Simulation summary

Task: estimate the transition-state theory on rev-vdW-DF2//r2SCAN+rVV10 result for the etch step (*O)HfF3 + HF(g) → *OH + HfF4(g) (HF breaking the last Hf-O back bond; once the site has reacted with 2 HF; Hf in place of the reacting Si atom; the site also has a dative bond to *OH) on hydroxylated α-cristobalite SiO2(101) (4.9 OH/nm², single silanols) (lateral cell size: 1.63 nm²) (remark: r2SCAN+rVV10 missed its lab check on barriers; the products lie above the transition state; the reference surface relaxed to a lower form).
Answer: log₁₀[r(1 Torr, 250 °C)/s⁻¹] for reaction from the gas phase (r per free site) 1.7, log₁₀[r(1 Torr, 600 °C)/s⁻¹] for reaction from the gas phase (r per free site) 1.7, log10(k/s⁻¹) for barrier crossing from the adsorbed state at 25 °C 1.1, log10(k/s⁻¹) for barrier crossing from the adsorbed state at 250 °C 5.6 and log10(k/s⁻¹) for barrier crossing from the adsorbed state at 600 °C 7.9

Q: What does transition-state theory on HSE06-D3(BJ)//r2SCAN+rVV10 give for the reaction Si-H* + MoO2Cl2 → Si-MoO2Cl* + HCl (ligand exchange on a hydrogen-ended surface) on Si(100)-(2×1) with H-Si-Si-H surface dimers (1.18 nm² simulation cell) (remark: not checked against measurements)?
A: The log10 of the gas-surface reaction rate in s⁻¹ per free site at a reactant gas pressure of 1 Torr and 100 °C is -7.0, the log10 of the gas-surface reaction rate in s⁻¹ per free site at a reactant gas pressure of 1 Torr and 200 °C is -5.3, the log10 of the gas-surface reaction rate in s⁻¹ per free site at a reactant gas pressure of 1 Torr and 300 °C is -4.1, the log10 of the gas-surface reaction rate in s⁻¹ per free site at a reactant gas pressure of 1 Torr and 400 °C is -3.3, the log10(k/s⁻¹) from the adsorbed state at 100 °C is -3.0 and the log10(k/s⁻¹) from the adsorbed state at 200 °C is 0.3.

Task: estimate the transition-state theory on RPBE//r2SCAN+rVV10 result for the reaction SnCl4(g) + H* → SnCl3* + HCl(g) (exchange with a surface group; the two bonds swap partners) at a surface Ge atom next to Ge on (2×1) phase of H-covered Si(001) (2.36 nm² simulation cell) (remark: not checked against measurements; other bonds change too).
Answer: log10 of the gas-surface reaction rate in s⁻¹ per free site at a reactant gas pressure of 1 Torr and 400 °C -11.9, log10 of the gas-surface reaction rate in s⁻¹ per free site at a reactant gas pressure of 1 Torr and 600 °C -8.6, log10 of the gas-surface reaction rate in s⁻¹ per free site at a reactant gas pressure of 1 Torr and 800 °C -6.5 and log10 of the gas-surface reaction rate in s⁻¹ per free site at a reactant gas pressure of 1 Torr and 1000 °C -5.1